Computed values

At the r²SCAN level, Mo$_5$PdV$_6$ in No. 71 shows a main component V$_{zz}$ of the EFG tensor at Pd of 1.67 ×10²¹ V/m², a Pd quadrupolar asymmetry parameter η$_Q$ of 0.32, a Pd NQCC (absolute value) of 26.6 MHz and a highest pure quadrupole resonance frequency of palladium of 7.83 MHz.
At the r²SCAN level, Co$_2$NiPt$_3$ in No. 65 shows a stiffness coefficient c$_{44}$ of 123 GPa, a stiffness coefficient c$_{55}$ of 123 GPa and a stiffness coefficient c$_{66}$ of 170 GPa.